DFT results

| crystal | symmetry | case | method | remark | isotropic surface stress f (tensile positive) [N/m] |
|---|---|---|---|---|---|
| L12 Mn3Rh | Pm-3m | (110) surface, ending in half a plane of MnRh over 2 Mn | r²SCAN | - | 1.4 |
| alpha-TiO (001) surface | - | top layer a half layer of O, then TiO | r²SCAN | - | 0.7 |
| NbFeAs | Pnma | (100) surface, ending in Nb over Fe | r²SCAN | - | 0.9 |
| ScPtGe | Pnma | (001) surface, ending in Sc over PtGe | r²SCAN | - | 1.0 |
| Ba3Ga4Si2 (100) surface | C2/m, monoclinic | top layer a half layer of Ba, then Ga and Si | r²SCAN | - | 0.1 |
| CaSn | Cmcm | (001) surface, ending in CaSn over CaSn | r²SCAN | - | 1.8 |
| CaRhIn4 (001) surface | Pmma, orthorhombic | top layer Ca, then 2 In | r²SCAN | - | 1.4 |
| Mn3Al2Si3 (010) surface | P-1, triclinic | top layer Si, then MnAl2 | r²SCAN | - | 1.5 |
| double perovskite La2ZnIrO6 (010) surface | - | top layer 2 O, then La | r²SCAN | - | 0.9 |
| SmPdGa (100) surface | Pnma, orthorhombic | top layer Sm, then Ga | r²SCAN | - | 0.7 |
| C15 NaAu2 (100) surface | - | top layer a half layer of Au, then Na | r²SCAN | - | 0.6 |
| Pt4B (0001) surface | R-3m, rhombohedral | top layer 2 Pt, then B | r²SCAN | - | 5.3 |
| NpAsSe (001) surface | P2_1/m, monoclinic | top layer Se, then Np | r²SCAN | - | 2.7 |
| ErSF (100) surface | P4/nmm, tetragonal | top layer ErSF, then ErSF | r²SCAN | 4f levels left out | 0.9 |
| C3H9AsN6O4 (010) surface | P-1, triclinic | top layer H, then N | r2SCAN+rVV10 | - | 0.0 |
| BeZnGe2As4 | I-42m | (101) surface, ending in half a plane of Zn over As | r²SCAN | - | 1.5 |
| VF5 | Pnma | (100) surface, ending in 2 F (out of VF2) over half a plane of F, half a plane of F, V, V (out of VF2), F, 3 F, 3 F, F, VF2, V and 4 F | r2SCAN+rVV10 | - | 0.0 |
| Ba2ZnSb2 (130) surface | Ibam, orthorhombic | top layer Ba, then Sb and BaSb | r2SCAN+rVV10 | - | 0.3 |
| AuIn2 | Fm-3m | (110) surface, ending in AuIn2 over AuIn2 | r²SCAN | - | 1.3 |
| Mn2As (101) surface | P4/nmm, tetragonal | top layer As, then Mn | r²SCAN | - | 1.4 |
| YCuS2 (001) surface | Pnma, orthorhombic | top layer Cu, then a half layer of S and 2 Y | r²SCAN | - | 0.3 |
| ScAuGe (10-10) surface | P6_3mc, hexagonal | top layer a half layer of Sc, then AuGe | r²SCAN | - | -0.8 |
| GeBr2F10 (010) surface | P2_1/c, monoclinic | top layer F, then F and Br | r2SCAN+rVV10 | - | 0.3 |
| MgZn3Se4 (102) surface | I-42m, tetragonal | top layer MgZn3Se4, then MgZn3Se4 | r²SCAN | - | 0.3 |